The band of the Si-O stretch of OH bonded to Si (mixed with the bend of OH bonded to Si; motion of the slab's own bonds; the higher in wavenumber of 2 such; 4 modes per cell) on α-cristobalite SiO2(101) slab bearing 4.9 single silanols (≡Si-OH) per square nanometer of surface (1.6 nm² supercell) was studied in rev-vdW-DF2 (remark: not checked against measurements), where its IR band intensity per simulation cell (electric field along the surface normal) equals 40 km/mol.
Within rev-vdW-DF2, N(CH3)2 adsorbed on Al/Rh-terminated RhAl(110) precovered with 4.0 Cl per nm² (1.01 nm² cell) (remark: the layer rearranges into a higher form than its reference, and a lower one may exist) is found to have a minimum bond length from adsorbed-species nitrogen to surface aluminum of 1.93 Å, a minimum bond length from adsorbed-species nitrogen to surface rhodium of 2.31 Å, a longest intra-adsorbate C-H bond length of 1.12 Å and a carbon–nitrogen bond length in the adsorbate of 1.47 Å.
the reaction Al(CH3)2Cl* → Al(CH3)Cl* + CH3* on Al/Ir-terminated IrAl(110) precovered with 9.8 F per nm² (1.02 nm² cell) was studied in rev-vdW-DF2 (remark: this method missed its lab check on clean surfaces' barriers; the layer has a lower arrangement that the search missed; the barrier may be too high, as the path starts above the reactants' lowest state; the saddle has no imaginary mode on a rigid slab; the surface itself rearranges; the layer rearranges into a higher form than its reference, and a lower one may exist; the search may have missed a lower arrangement of the layer; may include a further rebuilding of the surface; an earlier saddle may be higher; the clean surface's value is doubtful; further bonds break past the saddle), where its coverage-induced shift of the transition-state energy from its clean-surface value, both relative to the gas phase equals -0.28 eV.
Vacancy-assisted gold migration in ZrC (Fm-3m) (substitutional on the C site, paired with V_C) was studied in optB86b-vdW on r2SCAN geometries (remark: the same calculation in r2SCAN missed its lab check), where its E_a for diffusion at constant c_v equals 3.35 eV.
the aqueous conversion of [Pb(C2O4)(OH)(H2O)]⁻ (distorted seesaw, singlet, ligand bound by 2 carboxyl O) to [Pb(C2O4)(OH)]⁻ (trigonal pyramidal, singlet, ligand bound by 2 carboxyl O) (balanced by liquid water; ligand, in any protonation state: oxalate) was studied in LC-ωPBE-D3(BJ)/SMD//B3LYP-D4 with no outer waters (remark: not checked against measurements), where its Gibbs energy change under standard-state conditions at 25 °C equals -11.8 kJ mol⁻¹.
gaseous AlEt3 (name: triethylaluminium) was studied in G0W0@ωB97X-D3(BJ)//ωB97X-D3(BJ) (remark: not checked against measurements), where its binding energy of occupied level 2 counted down from the HOMO, degenerate levels counted once equals 11.9 eV, its binding energy of occupied level 3 counted down from the HOMO, degenerate levels counted once equals 12.3 eV, its binding energy of occupied level 4 counted down from the HOMO, degenerate levels counted once equals 12.7 eV, its binding energy of occupied level 5 counted down from the HOMO, degenerate levels counted once equals 14.4 eV, its binding energy of occupied level 6 counted down from the HOMO, degenerate levels counted once equals 14.8 eV and its binding energy of occupied level 7 counted down from the HOMO, degenerate levels counted once equals 15.1 eV.
gaseous ReI3 (name: rhenium triiodide) was studied in G0W0@ωB97X-D3(BJ)//ωB97X-D3(BJ) (remark: not checked against measurements), where its binding energy of occupied level 19 counted down from the HOMO, degenerate levels counted once equals 12.5 eV, its binding energy of occupied level 20 counted down from the HOMO, degenerate levels counted once equals 13.1 eV, its binding energy of occupied level 21 counted down from the HOMO, degenerate levels counted once equals 21.0 eV and its binding energy of occupied level 22 counted down from the HOMO, degenerate levels counted once equals 21.5 eV.
a ZrSSe-GaSe heterobilayer in AbbA BcA stacking with ZrSSe uppermost, its S atoms at the interface, Zr in the middle and Se outermost (registry given bottom first, anions in caps, strained to a shared lattice constant a) was studied in rev-vdW-DF2 with spin-orbit coupling (remark: not checked against measurements), where its Γ-point valence band edge referenced to the upper vacuum level equals -5.990 eV, its share of the VBM partial charge density in layer 1 from the bottom equals 2 %, its share of the VBM partial charge density in layer 2 from the bottom equals 98 %, its CBM energy at the M point referenced to the top-surface vacuum level equals -5.366 eV, its layer 1 character of the conduction-band minimum (bottom layer = 1) equals 1 % and its layer 2 character of the conduction-band minimum (bottom layer = 1) equals 99 %.
Mo5Si3 thermal ALD (substrate: Si-terminated Mo5Si3(110), first pulse: Mo(N(CH3)2)4, second pulse: SiH4) (doses: 10 Pa for 2 s then 100 Pa for 10 s, with 5 s purges) was studied in a mean-field microkinetic model on rev-vdW-DF2 (worse than guessing on published processes) (remark: this model missed its lab check; growth from the precursor alone may be false; the model has no sink for the precursor's carbon, so any that stays limits growth; saturation is unsure, as dense layers rebuild the surface; no growth of Mo5Si3, with solid C favoured; that may be false, as this functional puts deposition too far uphill; the precursor alone deposits more if its residues can form a compound; not yet steady), where its net areal density of Mo atoms added per cycle at 300 °C equals 0.045 atoms/nm², its net areal density of Si atoms added per cycle at 300 °C equals 0.091 atoms/nm², its net areal density of Mo atoms added per cycle at 400 °C equals 0.11 atoms/nm² and its net areal density of Si atoms added per cycle at 400 °C equals 0.22 atoms/nm².
Within r2SCAN+rVV10, an N atom (bonded to 3 C, and to Zn of the surface) of intact adsorbed (3-dimethylaminopropyl)dimethylindium on amorphous InGaZnO4 with 6.9 OH per nm² (coverage 0.86 per nm²) (remark: one small patch, and a learned potential made the glass; the surface is metastable, as it has a lower form; partly dissociated, with a bond stretched by over 18%; a bond of the surface opens) is found to have a minimum bond distance r_min(N–C) of 1.48 Å, a max. N-C bond distance of 1.50 Å, a nitrogen–zinc bond distance to the surface of 2.14 Å and a height h above the top non-H atom of the adsorbate-free slab of 0.8 Å.
Within PBE0-D3(BJ)/SMD//B3LYP-D4, the breaking of the silicon–silicon bond in SiH3-SiH3 (a molecular model of silicon) by the HF2⁻ ion in water (extra explicit waters: 4, etchant: 1 M, mechanism: associative) (remark: this method missed its lab check) is found to have a largest free energy barrier at 25 °C measured from the reactants or any preceding minimum of 97.9 kJ mol⁻¹ and a log10 of the Eyring rate constant per bond (s⁻¹) at 25 °C and 1 M etchant of -4.4.
Within r2SCAN+rVV10, Ta(NtBu)(NEt2)3 adsorbed on hydroxylated β-Ga2O3(010), with 5.8 terminal OH and 5.8 bridging OH per nm² (adsorbed without dissociation, 0.49/nm²) (remark: at best metastable, as a reacted form is lower in r2SCAN+rVV10) is found to have a min. d(Ta–O), adsorbate Ta to surface O of 2.44 Å, a shortest donor-H-to-acceptor distance in O-H···N hydrogen bonds from the surface of 1.87 Å, a largest change in d(Ta–N) from the free to the adsorbed molecule of 0.047 Å and a largest change in d(C–N) from the free to the adsorbed molecule of 0.018 Å.
Within r2SCAN+rVV10, the reaction SiH3* → SiH2* + H* (further dissociation; following SiH4 → SiH3* + H*; the grafted Si is bonded to one Al of the surface) on clean aluminum (111) surface (surface cell area 1.10 nm²) (remark: not checked against measurements; other bonds change too) is found to have a net energy change on reaction, ΔE of 0.05 eV.
Within DD-r2SCAN, a lanthanum-on-aluminum substitution in corundum (Al2O3) (total magnetic moment 2 μB for q = +2 and 1 μB for q = +1) (remark: the carrier changes its orbital on the way; from an extrapolated curve; such barriers missed their lab check, and real ones can be far lower) is found to have a classical hole capture barrier at charge +1 from the configuration coordinate diagram of 0.00 eV.
Interstitial H (charge -1) in amorphous phase of In-Ga-Zn-O with 5:1:6 cation stoichiometry was studied in r2SCAN meta-GGA (remark: not checked against measurements; a learned potential made the glass; with the core hole its sign may differ; some sites include a lasting rearrangement of the glass; most sites probably have a lower form), where its 1σ scatter in the initial-state O 1s XPS binding-energy shift among 28 sites, each averaged over the O within 4 Å of the defect, relative to the same atoms without it equals 0.12 eV.
Within DD-RSH-CAM, interstitial Na in B4C (Cm) (remark: this charge state isn't settled) is found to have a nearest-neighbour distance d_NN of Na (neighbour: B), charge -3 of 2.03 Å.
Within HSE06-D3(BJ)//r2SCAN+rVV10, the etch step (*Ge)GeCl3 + *Si-Cl → *Ge-*Si + GeCl4(g), where the two that stay were already bonded before the step (GeCl4 leaving, with a neighbour's Cl; once the site has reacted with 2 HCl) on (100)-oriented Si0.5Ge0.5 with a 2×1 surface whose dimer atoms each carry one Cl (1.22 nm² cell, at the germanium atom that initially has bonds of 2.15, 2.15 and 2.16 Å to chlorine and 2.49 Å to germanium and loses the 2.49 Å bond) (remark: includes the strain of a crowded layer; its electronic state is in doubt; its k-points omit Γ, so the gap may be too wide; one random arrangement of the alloy) is found to have a calculated electronic band gap of the thin slab in the transition structure, with surface states included of 0.53 eV.
A gain peak (mostly the N-C stretch of CH3 bonded to N; the higher in wavenumber of 2 such) in the infrared difference spectrum (after less before, reacting groups only, field normal to the surface, 20 cm-1 line width) of the step Hf(NEtMe)4 → Hf(NEtMe)3* + NEtMe* on clean Si(100)-p(2×2) with buckled dimers (1.2 nm² supercell) was studied in r2SCAN+rVV10 (remark: the product may have lower forms), where its harmonic vibrational wavenumber ν̃ equals 1018 cm^-1.
A loss peak (mostly the umbrella of CH3 bonded to O) in the infrared difference spectrum (after less before, reacting groups only, field normal to the surface, 20 cm-1 line width) of the step OMe* → H2C=O* + H* (earlier: OMe is adsorbed alone) on bare Mo(110) (1.1 nm² cell) was studied in r2SCAN+rVV10 (remark: such values missed their lab check in r2SCAN+rVV10; the product may have lower forms), where its harmonic vibrational wavenumber ν̃ equals 1442 cm^-1.
Within PBE0-D3(BJ)//ωB97X-D3(BJ), BCl2⁻ formation through loss of neutral NC4H8 in DEA to gaseous BCl2(NC4H8) (ligand: pyrrolidino) (remark: not checked against measurements) is found to have a 0 K thermochemical threshold energy of 4.05 eV.
a-In-Zn-O (In:Zn = 1:1) containing an F_i defect was studied in HSE06 (relaxed in HSE06) (remark: a learned potential made the glass; not checked against measurements; a lower hop is often missed; one hop doesn't show how mobile it is), where its standard deviation across sites of the lowest single-hop activation energy of F, charge -1 equals 0.43 eV.
The fluorine–vacancy complex (F_i–v_Al) in Al2Cu (I4/mcm) was studied in r2SCAN meta-GGA (remark: not checked against measurements), where its formation energy above that of the most favorable F site, at the Cu-rich extreme where the formation energy of a native defect falls to zero equals 0.38 eV, its formation energy above that of the most favorable F site, at the Al-rich extreme where the formation energy of a native defect falls to zero equals 0.82 eV and its formation energy relative to the most stable F site, at the midpoint of the chemical potential range equals 0.60 eV.
F on N's site with added H near the interface of Si3N4 on the polar faces of GaN (in the GaN, 1.2 Å away from interface 1 with Si3N4, gallium face (0001)) was studied in HSE06 hybrid DFT (remark: one site in one model; its depth differs with its charge; not checked against measurements), where its E_bind(H) referenced to H interstitial 4.9 Å deep in GaN, E_F at valence-band maximum of GaN, positive for binding equals 0.26 eV and its binding energy of H (positive for bound) referenced to the H interstitial 4.9 Å deep in GaN, E_F at midgap of GaN equals 0.26 eV.
Within harmonic transition-state theory on optB88-vdW//rev-vdW-DF2, the reaction HCl* → Cl* + H* on Al-terminated Al3Ta(110) precovered with 9.3 C per nm² (1.4 nm² surface supercell) (remark: the same calculation in rev-vdW-DF2 missed its lab check on clean surfaces' barriers; the layer has a lower arrangement that the search missed; the barrier may be far too high, as the path may not begin at the reactant's lowest pose; the surface itself rearranges; the layer rearranges into a higher form than its reference, and a lower one may exist; the search may have missed a lower arrangement of the layer; may include a further rebuilding of the surface; any barrier to entering the layer is left out) is found to have a log10 of the reactive sticking coefficient at 300 °C, neglecting site blocking by the layer of -2.6.
the aqueous cleavage of the Si-O bond of Si(OH)3-OH by water (helped by NH4⁺) (3 extra explicit H2O, [etchant] = 1 M, associative alternative to the lowest pathway found) was studied in ωB97M-V/C-PCM//B3LYP-D4 (remark: this method missed its lab check), where its largest free energy barrier at 25 °C measured from the reactants or any preceding minimum equals 101.4 kJ mol⁻¹.
Within G0W0@ωB97X-D3(BJ)//ωB97X-D3(BJ), gaseous ScPhCl2 (name: dichloro(phenyl)scandium) (remark: not checked against measurements) is found to have a binding energy of occupied level 19 counted down from the HOMO, degenerate levels counted once of 26.8 eV and a binding energy of occupied level 20 counted down from the HOMO, degenerate levels counted once of 39.5 eV.
a 3-atom Cu cluster on TiN(111) capped by 1 ML NH occupying the N sites of the following layer (unreacted adsorbed state) was studied in r2SCAN+rVV10 (remark: this method missed its lab check; an idealized termination), where its flat-lying to heaped or upright conversion energy equals -0.91 eV.
The reaction B-N + H2S → B-SH + H-N of one molecule with one B-N bond in amorphous sp² network of BN (product structure, from one representative bond of length 1.42 Å between the attacked B (bound to 3 N) and the departing N (bound to 3 B, at 102° and 115° to the bond)) was studied in r2SCAN+rVV10 (remark: the glass is a bond-switching model; the attacked bond doesn't fully break), where its attacked-B Bader charge equals 2.12 e, its net atomic charge of the leaving N from Bader analysis equals -2.01 e, its partial charge (Bader) on the molecule's S equals -0.45 e and its atoms-in-molecules (AIM) net charge of the transferred hydrogen equals 0.45 e.
Within PBEsol on r2SCAN+rVV10 geometries, a freestanding (001)-oriented ZrO2 thin film 6 cation layers thick, cut from the ferroelectric orthorhombic Pca2_1 phase (polar axis c, 1×2 cell, with 2 × (OH⁻ added on the positive face and H⁺ added on the negative face), doped with 1 Y for Zr and 1 interstitial H per 53 Å² cell, dopants in the middle layers) (remark: not checked against measurements; sensitive to the arrangement of H; its sign can depend on which middle layer the dopants took) is found to have a doping-induced change in the vacuum level difference (positive polar surface minus negative polar surface) of -0.06 eV.
An In atom (with a share of the trapped electrons; neighbours O at 2.11, 2.27 and 2.28 Å; nearest metal In at 2.94 Å; 2.64 Å from the defect) at an O vacancy holding one H (charge -1; as H on metal; the missing O was bonded to 2 In and 2 Zn; nearest metals Zn at 1.7 Å, In at 2.2 Å, Zn at 2.3 Å, In at 2.6 Å and Zn at 3.7 Å) in amorphous phase of In-Ga-Zn-O with 3:1:1 cation stoichiometry was studied in r2SCAN meta-GGA (remark: not checked against measurements; a learned potential made the glass; it may ionize in a larger cell; metals trap two of the electrons, and in HSE06 such forms are almost never as stable as charge +1; without the cell's charged background, about 0.2 eV higher per unit of positive charge; with the core hole its sign may differ), where its initial-state In 1s core-level binding energy shift relative to the In average in the defect-free film equals 0.51 eV and its ΔE_B(In 1s, initial state) with respect to the same site in the defect-free cell equals 0.36 eV.
Within r2SCAN meta-GGA, Ga migration by the vacancy mechanism in VN (P-6m2) (on V's site, paired with a vacancy of V) (remark: a structure wasn't relaxed in its final electronic state) is found to have a Bader charge of Ga in the lowest-energy configuration of 1.54 e, a Ga magnetic moment in the lowest-energy configuration of 0.02 μ_B, a ground-state relaxation volume of 0.6 Å³, a shortest Ga-N distance in the lowest-energy state of 2.06 Å and a shortest Ga-V distance in the lowest-energy state of 2.61 Å.
An O atom (in a molecule with no bond to the surface; bonded to C; accepting an H bond from N, accepting an H bond from O) of intact adsorbed 2,2,6,6-tetramethyl-3,5-heptanedione (enol) on β-Si3N4(0001) with 6.0 NH2 and 6.0 NH per nm² (coverage 0.67 per nm²) was studied in PBEsol ΔSCF on r2SCAN+rVV10 geometries (remark: not checked against measurements; less sure, as electrons probably drifted into a level that the hole pulls down), where its core-level O 1s binding-energy shift (relative to O bonded to C in gaseous Hthd) equals -0.69 eV.